{"formula": "the aqueous cleavage of the Zn-O bond of Zn(OH)(H2O)2-OZn(OH)(H2O)2 (a cluster model of an oxide of In, Ga, Zn or Sn, such as IGZO or ITO) by two HF", "case": "3 further explicit waters, etchant at 1 mol/L, its parts already together, a path on which the metal first binds the new group", "xc": "B3LYP-D4/C-PCM", "remark": "this method missed its lab check; the metal has fewer neighbors than in many solids, so may react far more easily than its film; the metal may hold too few waters; ωB97M-V's barriers on metals are below measured ones; forms with a further bridge, which can be much lower, were left out", "Gibbs free energy increase at 25 °C between the two points that define the ωB97M-V barrier [kJ/mol]": 11.7}
{"formula": "reaction Ga(OH)2(H2O)-NHGa(OH)2(H2O) + CH3COOH (aq, Ga-N cleavage, GaN cluster model)", "case": "microsolvated by 3 extra waters, 1 mol/L etchant, metal binds the entering ligand first", "xc": "B3LYP-D4/C-PCM", "remark": "this method missed its lab check; the metal has fewer neighbors than in many solids, so may react far more easily than its film; the metal may hold too few waters; ωB97M-V's barriers on metals are below measured ones; forms with a further bridge, which can be much lower, were left out", "Gibbs free energy increase at 25 °C between the two points that define the ωB97M-V barrier [kJ/mol]": 54.6}
{"formula": "aqueous cleavage of the Si-Si bond of SiF-Si across the dimer of a nine-atom cage cut from Si(100) and capped with H (a cluster model of silicon) by water", "case": "associative route in pure H₂O, 3 explicit waters in addition to the reactants", "xc": "B3LYP-D4/C-PCM", "remark": "this method missed its lab check", "Gibbs free energy increase at 25 °C between the two points that define the ωB97M-V barrier [kJ/mol]": 91.6}
{"formula": "the aqueous cleavage of the Ge-Si bond of GeH2F-SiH3 (a cluster model of SiGe) by OH⁻", "case": "3 further explicit waters, etchant at 1 mol/L, associative path", "xc": "B3LYP-D4/C-PCM", "remark": "this method missed its lab check; ωB97M-V's barriers for Ge and SiGe are far above those from measured etch rates", "Gibbs free energy increase at 25 °C between the two points that define the ωB97M-V barrier [kJ/mol]": 100.9}
{"formula": "water attack facilitated by H3PO4(aq) on the SiN_x model cluster Si(OH)3-NHSi(NH2)3 with rupture of the Si–N bond", "case": "with 3 extra explicit water molecules and 1 M etchant, via an associative route", "xc": "B3LYP-D4/C-PCM", "remark": "this method missed its lab check; ωB97M-V's Si-N barriers are far below those from measured etch rates", "Gibbs free energy increase at 25 °C between the two points that define the ωB97M-V barrier [kJ/mol]": 82.9}
{"formula": "aqueous-phase Si–C bond cleavage by H2O in a Si(OH)3-CH3 cluster model of low-k organosilicate glass", "case": "+4 explicit H2O, pure H2O, direct, no adduct", "xc": "B3LYP-D4/C-PCM", "remark": "this method missed its lab check", "Gibbs free energy increase at 25 °C between the two points that define the ωB97M-V barrier [kJ/mol]": 218.2}
{"formula": "aqueous cleavage of the Ti-N bond of Ti(NH2)3-NHTi(NH2)3 (a cluster model of a nitrogen-rich nitride of Ti) by HF with H3O⁺", "case": "1 M pre-complexed etchant, +3 explicit H2O, new metal-ligand bond forms first", "xc": "B3LYP-D4/C-PCM", "remark": "this method missed its lab check; the metal has fewer neighbors than in many solids, so may react far more easily than its film; the metal may hold too few waters; ωB97M-V's barriers on metals are below measured ones; forms with a further bridge, which can be much lower, were left out", "Gibbs free energy increase at 25 °C between the two points that define the ωB97M-V barrier [kJ/mol]": 34.9}
{"formula": "the aqueous oxidation of the Ge-Si bond of Ge(SiH3)3-SiH3 (a cluster model of SiGe) by H2O2 with HF", "case": "3 further explicit waters, etchant at 1 mol/L, its parts already together, multistep oxidation", "xc": "B3LYP-D4/C-PCM", "remark": "this method missed its lab check; ωB97M-V's barriers for Ge and SiGe are far above those from measured etch rates", "Gibbs free energy increase at 25 °C between the two points that define the ωB97M-V barrier [kJ/mol]": 117.4}
{"formula": "Ge-O bond-breaking step in wet etching of GeO2 (modeled by the Ge(OH)3-OGe(OH)3 cluster) by liquid water", "case": "associative route in pure H₂O, 2 explicit waters in addition to the reactants", "xc": "B3LYP-D4/C-PCM", "remark": "this method missed its lab check", "Gibbs free energy increase at 25 °C between the two points that define the ωB97M-V barrier [kJ/mol]": 49.8}
{"formula": "the aqueous oxidation of the Si-Si bond of SiH3-SiH3 (a cluster model of silicon) by H2O2", "case": "1 further explicit water, etchant at 1 mol/L, one-step oxidation", "xc": "B3LYP-D4/C-PCM", "remark": "this method missed its lab check", "Gibbs free energy increase at 25 °C between the two points that define the ωB97M-V barrier [kJ/mol]": 142.5}
{"formula": "Si-Si oxidation by ClO⁻(aq) at SiF2-Si (edge of H-passivated Si10 cage, Si(100) cluster model)", "case": "3 additional explicit water molecules, 1 M etchant, single-step oxidation", "xc": "B3LYP-D4/C-PCM", "remark": "this method missed its lab check; rough, as its top isn't a saddle; only the oxidant's O transfer was searched, and its Cl transfer may be much faster", "Gibbs free energy increase at 25 °C between the two points that define the ωB97M-V barrier [kJ/mol]": 44.3}
{"formula": "the aqueous cleavage of the In-O bond of In(OH)F(H2O)-OIn(OH)2(H2O) (a cluster model of In2O3) by HF2⁻", "case": "3 further explicit waters, etchant at 1 mol/L, a path on which the metal first binds the new group", "xc": "B3LYP-D4/C-PCM", "remark": "this method missed its lab check; the metal has fewer neighbors than in many solids, so may react far more easily than its film; the metal may hold too few waters; ωB97M-V's barriers on metals are below measured ones; forms with a further bridge, which can be much lower, were left out", "Gibbs free energy increase at 25 °C between the two points that define the ωB97M-V barrier [kJ/mol]": 41.1}
{"formula": "aqueous cleavage of the Si-N bond of Si(OPO(OH)2)(OH)2-NHSiH3 (a cluster model of nitride in phosphoric acid) by HF with H3PO4", "case": "3 additional explicit water molecules, 1 M preassociated etchant, associative pathway", "xc": "B3LYP-D4/C-PCM", "remark": "this method missed its lab check; ωB97M-V's Si-N barriers are far below those from measured etch rates", "Gibbs free energy increase at 25 °C between the two points that define the ωB97M-V barrier [kJ/mol]": 50.5}
{"formula": "the aqueous cleavage of the Ti-N bond of Ti(OH)3-NHTi(OH)3 (a cluster model of the oxidised surface of a nitride of Ti) by oxalic acid", "case": "3 further explicit waters, etchant at 1 mol/L, a path on which the metal first binds the new group", "xc": "B3LYP-D4/C-PCM", "remark": "this method missed its lab check; the metal has fewer neighbors than in many solids, so may react far more easily than its film; the metal may hold too few waters; ωB97M-V's barriers on metals are below measured ones; forms with a further bridge, which can be much lower, were left out", "Gibbs free energy increase at 25 °C between the two points that define the ωB97M-V barrier [kJ/mol]": 19.3}
{"formula": "Ge-Ge bond oxidation of GeH(GeH3)2-GeH3 (germanium cluster model) by H2O2 with F⁻ in aqueous solution", "case": "3 more explicit waters, c(etchant) = 1 mol/L, etchant preassembled, oxidation in one step", "xc": "B3LYP-D4/C-PCM", "remark": "this method missed its lab check; ωB97M-V's barriers for Ge and SiGe are far above those from measured etch rates", "Gibbs free energy increase at 25 °C between the two points that define the ωB97M-V barrier [kJ/mol]": 152.7}
{"formula": "oxidation of the Si–Si bond in the silicon cluster model Si(OH)3–SiH2OH by aqueous peracetic acid", "case": "3 additional explicit water molecules, 1 M etchant, stepwise oxidation", "xc": "B3LYP-D4/C-PCM", "remark": "this method missed its lab check; a lower path may exist", "Gibbs free energy increase at 25 °C between the two points that define the ωB97M-V barrier [kJ/mol]": 63.7}